non-crystalline In–Ga–Zn oxide with [In]:[Ga]:[Zn] = 4:2:3, 32 In atoms, pristine structure from quench run 1 by DFT (r2SCAN) (remark: not checked against measurements; a learned potential made the glass) → σ of the initial-state In 1s CLS over atoms 0.24 eV, minimum initial-state ΔBE(In 1s) referenced to the average BE -0.78 eV, initial-state E_B,max − ⟨E_B⟩ for the In 1s level of these atoms 0.36 eV
RuCp2 adsorbed on W(110), with half a layer of O in threefold hollows (2×1), adsorbed without dissociation, 0.88/nm² by r2SCAN+rVV10 → E_def,surf 0.02 eV, distortion energy of the adsorbate, E_dist,ads 0.01 eV, interaction energy (E_int) of the distorted fragments, adsorbate and surface -0.79 eV, nonlocal dispersion contribution to the adsorption energy -0.53 eV
gaseous (tert-butylimido)tris(dimethylamido)tantalum (Ta(NtBu)(NMe2)3), C atom (bonded to 3 H and C; one of 3 alike), molecule in isolation by r2SCAN ΔSCF on r2SCAN+rVV10 geometries (remark: its lab check passed, but lacked some of these elements) → C 1s XPS binding energy on the vacuum scale with single-line experimental calibration 289.76 eV, ΔBE(C 1s) vs. gas-phase CH4 (reference C bonded to 4 H) -1.08 eV, initial-state component of the C 1s binding energy shift with respect to C coordinated by 4 H atoms in gaseous CH4 -0.04 eV, C 1s core-level shift minus its initial-state part, relative to C bonded to 4 H in gas-phase CH4 -1.04 eV
N_O + F near the interface of amorphous Al2O3 on amorphous InGaZnO4, 2.5 Å into the a-InGaZnO4 from interface 1 by HISS (remark: one site in one model; not checked against measurements) → fluorine binding energy (positive when bound, relative to the free atom) for a charge-conserving reaction at q = 0 3.15 eV
gaseous ZnFCl⁻, doublet, anion of: chlorofluorozinc by ωB97X-D3(BJ) → Hirshfeld charge q(Zn) 0.02 e, Hirshfeld charge q(F) -0.49 e, Hirshfeld charge q(Cl) -0.52 e, unpaired spin population on zinc from Hirshfeld analysis 0.83, unpaired spin population on fluorine from Hirshfeld analysis 0.07, unpaired spin population on chlorine from Hirshfeld analysis 0.10
single oxygen vacancy near the interface between (100)-oriented orthorhombic Hf0.5Zr0.5O2 and the amorphous SiO2 beneath it, interface 1, 3.0 Å deep in orthorhombic Hf0.5Zr0.5O2, 2 bonds to Hf and 2 to Zr by hybrid DFT (HSE06) (remark: one site in one model) → total spin magnetization in charge state +2 0.00 μ_B, smallest Hf-Hf interatomic distance across the vacant site (charge state +2) 3.65 Å
the reaction CN* → C* + N* on Si-terminated NiSi2(111) by harmonic transition-state theory on RPBE//rev-vdW-DF2 (remark: the surface itself rearranges; a much lower path may exist) → log10 k_f(200 °C) in s⁻¹ -22.2, log10 k_f(300 °C) in s⁻¹ -16.4, log10 k_f(400 °C) in s⁻¹ -12.3
Cu(111) with a quarter monolayer of N by RPBE (remark: the added element's arrangement is assumed) → workfunction 5.65 eV
P at the Rh(111)/TaN(0001) coincidence interface with Ta-terminated WC-type TaN, A = 1.00 nm² per solute, coincidence lattice of 16:13 surface meshes, azimuthal rotation 13.9°, TaN strained by 1.5% and 1.5% by DFT-PBEsol (remark: the same calculation in r2SCAN missed its lab check; an idealized interface, with no sites tried inside the TaN; the conductor would break within itself first) → effect of solute on work of separation, per solute atom, Rice-Wang (positive = cohesion-enhancing, negative = embrittling), TaN-side fracture surface carrying the solute -1.41 eV
amorphous TiO2 with 4.1 OH per nm², reaction [C2H5O]* + Ru(tmm)(CO)3 → [C2H5O]Ru(tmm)(CO)2* + CO (Ru(tmm)(CO)3 = tricarbonyl(trimethylenemethane)ruthenium) at a full inhibitor layer of ethanol (bound by EtOH + OH* → C2H5O* + H2O; 4.1 per nm²), less one molecule per cell,, 1.46 nm² cell by optB88-vdW//r2SCAN+rVV10 (remark: not checked against measurements; an unconfirmed saddle; one patch of a glass that a learned potential made) → TS energy relative to separated reactants 0.82 eV, ΔE‡ (from the adsorbed state) 1.63 eV
the reaction Mo((CH3)3CN)(N(CH3)2)2* → Mo((CH3)3CN)(N(CH3)2)* + N(CH3)2* on Mo(111) by RPBE//rev-vdW-DF2 (remark: this method puts whole depositions too far uphill) → energy change of the surface reaction, each species adsorbed on its own -0.37 eV
MgCl2 (bulk) (R-3m), etch reaction MgCl2(s) + TMEDA(g) → MgCl2(TMEDA)(g) (TMEDA = tetramethylethylenediamine) by ωB97M-V//r2SCAN+rVV10 (remark: only r2SCAN+rVV10 has a lab check's verdict) → overall reaction energy, normalised to the number of atoms removed 0.30 eV
diamond cubic Si (Fd-3m), Se on Si's site next to a vacancy of Si, charge +1, spin 1/2, about Cs symmetry, nucleus: Si with 4 Si at 2.35 to 2.36 Å, 3.83 Å from the atom with the most spin, mean of 2 alike by DD-PBE0 on HSE06 geometries (remark: the isotropic part lacks core polarization) → ²⁹Si Fermi contact term -25.5 MHz, ²⁹Si dipolar hyperfine coupling T (A∥ = a_iso + 2T) -4.83 MHz
dissociation of SiFClBrI⁻ into SiFBrI⁻ and Cl in the gas phase by ωB97M-V//ωB97X-D3(BJ) (remark: not checked against measurements) → reaction energy for dissociation at 0 K 2.75 eV
Al2SiO5 with an amorphous structure, one Ar atom, guest in the most stable position of one cell, its centre 2.56 Å from the nearest atom of the empty glass, nearest guest–host pair Ar–O at 2.73 Å by PBE0-D3(BJ) on r2SCAN+rVV10 geometries (remark: not checked against measurements; a learned potential made the glass) → solution energy (relative to the free gas, negative if bound) 0.20 eV
zinc-blende AlP (F-43m, no. 216), tungsten-for-aluminum substitution by r2SCAN with HSE06 band edges (remark: such peaks were too low in GaN) → free-to-bound emission peak (radiative hole capture, initial q = 0) 1.57 eV